DFT results

Compound, Case, Functional, Remark, Result
N_O defect near the interface between amorphous SiO₂ and the amorphous InGaZnO₄ beneath it, "2.5 Å from interface 1 in a-InGaZnO₄, coordinated by 1 Ga, 1 In and 1 Zn", HISS, one site in one model; a nearby site is lower; a lower state of another sort isn't counted; includes a wider rearrangement of the stack; not converged with the cell's size; an unsure charge correction; the same calculation in HSE06 missed its lab check, effective correlation energy U_eff at charge state +3 -0.86 eV
a Si vacancy near the interface of SiO2 on 4H-SiC(1-100), "1.0 Å into the 4H-SiC from interface 1, at a site bonded to 3 C + 1 O", DFT-r2SCAN, one site in one model; includes a wider rearrangement of the stack; its rebonding leaves an atom further out short of a bond; not converged with the cell's size; the same calculation in HSE06 missed its lab check, effective correlation energy U_eff at charge state -3 -0.14 eV
Zn_Al defect near the interface between amorphous Al₂O₃ and the amorphous InGa₃Zn₂O₈ beneath it, "at a depth of 0.2 Å in amorphous Al₂O₃ from interface 2, 4-fold coordinated by O", DFT-HSE06, one site in one model; involves a charge at which the stack's own anions bond to each other; this method missed its lab check, effective correlation energy U_eff at charge state 0 -0.18 eV
interface-adjacent O interstitial in the SiO₂/GaN(11̄00) heterostructure, "z = 0.5 Å into a-SiO₂ (z = 0 at interface 1), nearest bonded atoms 2 Si at q = 0 and 2 Si at q = -2", DFT-HSE06, one site in one model; the defect moves or rebonds away from this site; not converged with the cell's size; this method missed its lab check, effective correlation energy U_eff at charge state -1 -0.88 eV
Ga vacancy near the interface of Si₃N₄ on polar Al₀.₂₅Ga₀.₇₅N, "IF 1, metal-face (0001) Al₀.₂₅Ga₀.₇₅N against Si₃N₄, depth 5.8 Å in Al₀.₂₅Ga₀.₇₅N, NN: 4 N", DFT-HSE06, one site in one model; the defect moves or rebonds away from this site; this method missed its lab check, effective correlation energy U_eff at charge state +3 1.11 eV; effective correlation energy U_eff at charge state +2 -0.11 eV; effective correlation energy U_eff at charge state +1 -0.01 eV; effective correlation energy U_eff at charge state 0 0.51 eV
O_i near the o-Hf₀.₅Zr₀.₅O₂(100)/a-SiO₂ interface, "0.2 Å into the orthorhombic Hf0.5Zr0.5O2 from interface 1, bonded to 1 Hf + 2 Zr at charge +1, bonded to 1 Hf + 2 Zr at charge -2", TASK, one site in one model; the defect moves or rebonds away from this site; the same calculation in HSE06 missed its lab check, effective correlation energy U_eff at charge state 0 0.44 eV; effective correlation energy U_eff at charge state -1 -1.41 eV
interstitial H near the interface of Al2O3 on In0.5Ga0.5As(110), "0.1 Å into the amorphous Al2O3 from interface 2, the lower (110) face of In0.5Ga0.5As against Al2O3, bonded to 1 As at charge +1, bonded to 1 As at charge -1", TASK, one site in one model; not converged with the cell's size; the same calculation in HSE06 missed its lab check, effective correlation energy U_eff at charge state 0 -1.80 eV
Zn_Al defect near the interface between amorphous Al₂O₃ and the amorphous In₃GaZn₂O₈ beneath it, "at a depth of 1.2 Å in amorphous Al₂O₃ from interface 2, 4-fold coordinated by O", TASK, one site in one model; involves a charge at which the stack's own anions bond to each other; the same calculation in HSE06 missed its lab check, effective correlation energy U_eff at charge state 0 0.22 eV
interstitial O near the interface of HfO2 on Ge(001), "1.1 Å into the Ge from interface 1, the upper (001) face of Ge against HfO2, bonded to 2 Ge at charge +2, bonded to 1 Ge + 1 Hf at charge -2", DFT-r2SCAN, one site in one model; includes a wider rearrangement of the stack; not converged with the cell's size; the same calculation in HSE06 missed its lab check, effective correlation energy U_eff at charge state +1 -0.85 eV
an O vacancy near the interface of amorphous La2O3 on amorphous HfO2, "1.3 Å into the amorphous HfO2 from interface 1, at a site bonded to 3 Hf + 1 La", DFT-HSE06, one site in one model; not converged with the cell's size; this method missed its lab check, effective correlation energy U_eff at charge state -1 -0.06 eV
oxygen interstitial near the heterointerface of an amorphous HfO₂ film on amorphous InGa₃Zn₂O₈, "d = 3.4 Å from interface 2 into a-HfO₂, first shell: 2 Hf / 1 O (charge +2), 3 Hf (charge -2)", HISS, one site in one model; includes a wider rearrangement of the stack; the defect moves or rebonds away from this site; not converged with the cell's size; its depth differs with its charge; the same calculation in HSE06 missed its lab check, effective correlation energy U_eff at charge state 0 -0.03 eV
interstitial O atom close to the interface of amorphous Al₂O₃ with single-layer MoS₂, "0.4 Å into the monolayer MoS2 from interface 1, bonded to 1 S at charge 0, bonded to 2 Al + 1 H at charge -2", HSE06+D3(BJ), one site in one model; includes a wider rearrangement of the stack; the defect moves or rebonds away from this site; not converged with the cell's size; its depth differs with its charge; this method missed its lab check, effective correlation energy U_eff at charge state -1 -1.94 eV
N on O's site in amorphous Ga-Zn oxide (Ga:Zn = 1:1), "at an O site originally bonded to Ga at 1.85 Å, Ga at 1.89 Å, Zn at 2.12 Å, Zn at 2.25 Å", HISS, "a learned potential made the glass; not checked against measurements, and a related check on crystals missed; a single hole may be bound too weakly; one site in one model", effective correlation energy U_eff 0.63 eV
"near-interfacial germanium vacancy in a SiO₂/Si₀.₅Ge₀.₅ heterostructure ((001) orientation, Si₀.₅Ge₀.₅ strained to match Si)", "depth in Si₀.₅Ge₀.₅ = 9.1 Å relative to interface 2, first-shell neighbours 2×Ge, 2×Si", DFT-HSE06, one site in one model; not converged with the cell's size; this method missed its lab check, effective correlation energy U_eff at charge state 0 0.50 eV
In vacancy close to the interface between Al₂O₃ and the In-terminated InP(001) surface, "interface 1, upper (001) surface of InP, cation-terminated, adjoining Al₂O₃: site 6.5 Å within InP, bonded to 4 P", DFT-HSE06, one site in one model; the defect moves or rebonds away from this site; not converged with the cell's size; this method missed its lab check, effective correlation energy U_eff at charge state 0 0.04 eV
interstitial O near the Al₂O₃/Ga-terminated GaAs(001) interface, "0.5 Å into the GaAs from interface 2, the lower cation-terminated (001) face of GaAs against Al2O3, bonded to 1 As + 1 Ga at charge 0, bonded to 1 Al + 2 Ga at charge -2", DFT-HSE06, one site in one model; its depth differs with its charge; this method missed its lab check, effective correlation energy U_eff at charge state -1 -1.47 eV